We ran one-shot HSE06 on r2SCAN+rVV10 orbitals and geometries on a free-standing (111) slab of monoclinic (P21/c) HfO2 with 6 cation layers (bare surfaces) (remark: this method missed its lab check; the k-mesh can miss a band edge) and found that its ionisation energy (from the bulk band edge, mean of both faces) is 8.12 eV. We ran r2SCAN+rVV10 on a substrate-free Hf0.5Zr0.5O2 film with a thickness of 12 cation layers, cut parallel to the (110) plane of the polar Pca21 crystal (polar c axis, layer-by-layer Hf/Zr ordering, no adsorbates) (remark: the same calculation in HSE06 missed its lab check; the k-mesh can miss a band edge) and found that its ionisation energy (from the bulk band edge, mean of both faces) is 6.16 eV. We ran one-shot HSE06 on r2SCAN+rVV10 orbitals and geometries on a free-standing (001) slab of monoclinic (P21/c) ZrO2 with 6 cation layers (HCl uptake: 1 per 27 Å² per face) (remark: this method missed its lab check; sensitive to the arrangement of H; the k-mesh can miss a band edge) and found that its ionisation energy (from the bulk band edge, face with the higher vacuum level) is 8.39 eV and its ionisation energy (from the bulk band edge, face with the lower vacuum level) is 8.35 eV.